Computed values

the gas-phase reaction HfCp2Cl2 + HOSiH2OSiH2OH → Hf(OSiH2OSiH2OH)Cp2Cl + HCl (path: proton relay through the neighboring OH; second reactant: a molecular model of a pair of neighbouring silanols; surface modeled: silica) was studied in ωB97M-V//ωB97X-D3(BJ), where its quantum tunnelling correction factor at 100 °C from the Eckart model for the highest transition state equals 1.2, its quantum tunnelling correction factor at 200 °C from the Eckart model for the highest transition state equals 1.1, its quantum tunnelling correction factor at 300 °C from the Eckart model for the highest transition state equals 1.1 and its quantum tunnelling correction factor at 400 °C from the Eckart model for the highest transition state equals 1.1.

Within ωB97M-V//ωB97X-D3(BJ), the gas-phase protolysis Ru(C2H5)Cp(CO)2 + CH3OH → Ru(C2H5)(CH3O)(CO)2 + CpH is found to have a quantum tunnelling correction factor at 100 °C from the Eckart model for the highest transition state of 1, a quantum tunnelling correction factor at 200 °C from the Eckart model for the highest transition state of 1, a quantum tunnelling correction factor at 300 °C from the Eckart model for the highest transition state of 1 and a quantum tunnelling correction factor at 400 °C from the Eckart model for the highest transition state of 1.

the gas-phase protolysis SiH(CH3)3 + HI → SiI(CH3)3 + H2 was studied in ωB97M-V//ωB97X-D3(BJ), where its quantum tunnelling correction factor at 100 °C from the Eckart model for the highest transition state equals 1.2, its quantum tunnelling correction factor at 200 °C from the Eckart model for the highest transition state equals 1.1, its quantum tunnelling correction factor at 300 °C from the Eckart model for the highest transition state equals 1.1 and its quantum tunnelling correction factor at 400 °C from the Eckart model for the highest transition state equals 1.

Within ωB97M-V//ωB97X-D3(BJ), gas-phase ligand exchange between TiCl₄ and Al(C₂H₅)₃ to form Ti(C₂H₅)Cl₃ and Al(C₂H₅)₂Cl is found to have a quantum tunnelling correction factor at 100 °C from the Eckart model for the highest transition state of 1, a quantum tunnelling correction factor at 200 °C from the Eckart model for the highest transition state of 1, a quantum tunnelling correction factor at 300 °C from the Eckart model for the highest transition state of 1 and a quantum tunnelling correction factor at 400 °C from the Eckart model for the highest transition state of 1.

Within ωB97M-V//ωB97X-D3(BJ), the gas-phase reaction Si(CH3)2(N(CH3)2)2 + Si(OCH3)(OSiH3)3 → Si(CH3)2(OCH3)(N(CH3)2) + Si(OSiH3)3(N(CH3)2) (second reactant: a molecular model of a methoxy group; surface modeled: silica) is found to have a quantum tunnelling correction factor at 100 °C from the Eckart model for the highest transition state of 1, a quantum tunnelling correction factor at 200 °C from the Eckart model for the highest transition state of 1, a quantum tunnelling correction factor at 300 °C from the Eckart model for the highest transition state of 1 and a quantum tunnelling correction factor at 400 °C from the Eckart model for the highest transition state of 1.

Within ωB97M-V//ωB97X-D3(BJ), SiCl(CH₃)₃ + SiH₃ → Si(CH₃)₃ + SiH₃Cl (abstraction, gas phase) is found to have a quantum tunnelling correction factor at 100 °C from the Eckart model for the highest transition state of 1, a quantum tunnelling correction factor at 200 °C from the Eckart model for the highest transition state of 1, a quantum tunnelling correction factor at 300 °C from the Eckart model for the highest transition state of 1 and a quantum tunnelling correction factor at 400 °C from the Eckart model for the highest transition state of 1.

the gas-phase ligand exchange SiH2Cl2 + SiH2Cl2 → SiHCl3 + SiH3Cl was studied in ωB97M-V//ωB97X-D3(BJ), where its quantum tunnelling correction factor at 100 °C from the Eckart model for the highest transition state equals 1, its quantum tunnelling correction factor at 200 °C from the Eckart model for the highest transition state equals 1, its quantum tunnelling correction factor at 300 °C from the Eckart model for the highest transition state equals 1 and its quantum tunnelling correction factor at 400 °C from the Eckart model for the highest transition state equals 1.

Within ωB97M-V//ωB97X-D3(BJ), the gas-phase oxidative addition Mo(CO)5 + H2O → MoH(OH)(CO)5 is found to have a quantum tunnelling correction factor at 100 °C from the Eckart model for the highest transition state of 2.4, a quantum tunnelling correction factor at 200 °C from the Eckart model for the highest transition state of 1.7, a quantum tunnelling correction factor at 300 °C from the Eckart model for the highest transition state of 1.4 and a quantum tunnelling correction factor at 400 °C from the Eckart model for the highest transition state of 1.3.

the gas-phase reaction H2O + cyclo[OSiH2OSiH2OSiH2] → HOSiH2OSiH2OSiH2OH (second reactant: a molecular model of a siloxane ring of three Si; surface modeled: silica) was studied in ωB97M-V//ωB97X-D3(BJ), where its quantum tunnelling correction factor at 100 °C from the Eckart model for the highest transition state equals 1.3, its quantum tunnelling correction factor at 200 °C from the Eckart model for the highest transition state equals 1.2, its quantum tunnelling correction factor at 300 °C from the Eckart model for the highest transition state equals 1.1 and its quantum tunnelling correction factor at 400 °C from the Eckart model for the highest transition state equals 1.1.

Within ωB97M-V//ωB97X-D3(BJ), the gas-phase reaction SiCl3(CH2CH2CH3) + B(OH)(OSiH3)2 → SiCl2(CH2CH2CH3)(OB(OSiH3)2) + HCl (second reactant: a molecular model of boron's hydroxyl; surface modeled: silica) is found to have a quantum tunnelling correction factor at 100 °C from the Eckart model for the highest transition state of 1, a quantum tunnelling correction factor at 200 °C from the Eckart model for the highest transition state of 1, a quantum tunnelling correction factor at 300 °C from the Eckart model for the highest transition state of 1 and a quantum tunnelling correction factor at 400 °C from the Eckart model for the highest transition state of 1.

Within ωB97M-V//ωB97X-D3(BJ), the gas-phase silylation reaction MoO₂F₂ + SiHCl₃ → MoO₂(SiCl₃)F + HF is found to have a quantum tunnelling correction factor at 100 °C from the Eckart model for the highest transition state of 2.2, a quantum tunnelling correction factor at 200 °C from the Eckart model for the highest transition state of 1.6, a quantum tunnelling correction factor at 300 °C from the Eckart model for the highest transition state of 1.4 and a quantum tunnelling correction factor at 400 °C from the Eckart model for the highest transition state of 1.3.

Within ωB97M-V//ωB97X-D3(BJ), the gas-phase reaction Hf(CH3O)3Cp + Si(OH)(NH2)3 → Hf(OSi(NH2)3)(CH3O)3 + CpH (second reactant: a molecular model of a silanol on nitride; surface modeled: silicon nitride) (remark: another of the model's groups binds in the highest saddle, which may lie too low) is found to have a quantum tunnelling correction factor at 100 °C from the Eckart model for the highest transition state of 2.5, a quantum tunnelling correction factor at 200 °C from the Eckart model for the highest transition state of 1.8, a quantum tunnelling correction factor at 300 °C from the Eckart model for the highest transition state of 1.6 and a quantum tunnelling correction factor at 400 °C from the Eckart model for the highest transition state of 1.4.

Within ωB97M-V//ωB97X-D3(BJ), the gas-phase ligand exchange Cu(Me-amd) + Al(CH3)3 → Cu(CH3) + Al(Me-amd)(CH3)2 (Me-amd: N,N'-dimethylacetamidinate) is found to have a quantum tunnelling correction factor at 100 °C from the Eckart model for the highest transition state of 1, a quantum tunnelling correction factor at 200 °C from the Eckart model for the highest transition state of 1, a quantum tunnelling correction factor at 300 °C from the Eckart model for the highest transition state of 1 and a quantum tunnelling correction factor at 400 °C from the Eckart model for the highest transition state of 1.

Within ωB97M-V//ωB97X-D3(BJ), the gas-phase silylation Si(CH3)3(N(CH3)2) + Si2H6 → CH3N(CH3)Si(CH3)2SiH3 + SiH3CH3 is found to have a quantum tunnelling correction factor at 100 °C from the Eckart model for the highest transition state of 1.1, a quantum tunnelling correction factor at 200 °C from the Eckart model for the highest transition state of 1.1, a quantum tunnelling correction factor at 300 °C from the Eckart model for the highest transition state of 1 and a quantum tunnelling correction factor at 400 °C from the Eckart model for the highest transition state of 1.

the gas-phase ligand exchange Ni(CH2CHCH2)Cp + SiH3N(CH3)2 → Ni(N(CH3)2)Cp + SiH3CH2CHCH2 was studied in ωB97M-V//ωB97X-D3(BJ), where its Eckart tunneling correction factor at 100 °C for the highest transition state on the triplet path equals 1, its Eckart tunneling correction factor at 200 °C for the highest transition state on the triplet path equals 1, its Eckart tunneling correction factor at 300 °C for the highest transition state on the triplet path equals 1 and its Eckart tunneling correction factor at 400 °C for the highest transition state on the triplet path equals 1.

Within ωB97M-V//ωB97X-D3(BJ), the gas-phase silylation WH2Cp2 + Si2H6 → WH(SiH3)Cp2 + SiH4 is found to have a quantum tunnelling correction factor at 100 °C from the Eckart model for the highest transition state of 1, a quantum tunnelling correction factor at 200 °C from the Eckart model for the highest transition state of 1, a quantum tunnelling correction factor at 300 °C from the Eckart model for the highest transition state of 1 and a quantum tunnelling correction factor at 400 °C from the Eckart model for the highest transition state of 1.